## YPd (Cmcm), +1.2% uniaxial strain along [010]
MACE-MPA-0 (machine-learned potential) results
lowest zone-center optical phonon frequency (negative if imaginary): 86.23 1/cm

## AlInSc2N4 (C2/m)
PBEsol results
remark: without LO-TO splitting
top zone-centre optical mode: 650 1/cm

## cinnabar (mercuric sulfide), under biaxial strain of -1.6% in the (11-20) plane
r2SCAN+D4+SOC results
computed minimum direct band gap: 1.836 eV
measured: unstrained HgS (hexagonal, P3121): band gap 2.0 eV (300 K)

## YPb2 (Cmcm), +1.5% biaxial strain in the (100) plane
HSE06 results
computed band gap Eg: 0.00 eV

## Ga6P2As3Sb (P-4m2), under biaxial strain of +2% in the (001) plane
HSE06 results
lowest zone-center optical phonon frequency (negative if imaginary): 53.03 1/cm

## Mg2Cd3SeTe4 (R3m)
PBEsol results
mh* (harmonic average over directions): 0.235 m0
polycrystalline shear modulus in the Voigt-Reuss-Hill approximation: 13.04 GPa
modulus of elasticity (Hill average): 35.34 GPa
elastic stiffness coefficient c11: 62.08 GPa
elastic stiffness coefficient c12: 31.66 GPa

## AuAgRhSc (Pmmm)
PET-MAD-S 1.6 (machine-learned potential) results
formation enthalpy: -0.56 eV atom⁻¹

## WCd2MgO6 (R3), at 5 GPa
DD-RSH-CAM results
computed minimum direct band gap: 5.182 eV

## RhY2Si2 (P4/mbm)
PBEsol results
formation enthalpy: -0.99 eV atom⁻¹

## Ru3Ta2C2N3 (P3m1)
PBEsol results
atomic volume: 10.6 Å^3/atom

## Pt2ZrS6 (C2/m)
HSE06+D3(BJ) results
computed band gap Eg: 1.64 eV

## HgK2SiS3Se (Cm)
PBEsol+D3 results
formation enthalpy: -0.93 eV atom⁻¹

## Mn4CdMgTe6 (P3m1), using the MgCdZn4Te6 cell parameters
HSEsol results
net magnetic moment μ: 1.67 Bohr magnetons per atom

## MnLaSbO6 (P312), under biaxial strain of -2% in the (10-10) plane
HSE06 results
lowest zone-center optical phonon frequency (negative if imaginary): 122.1 1/cm

## GaAgPH (P3m1)
r²SCAN results
remark: without LO-TO splitting
top zone-centre optical mode: 1414 1/cm

## AgHg2BSe3S (Pmn21)
PBEsol results
B0: 62 GPa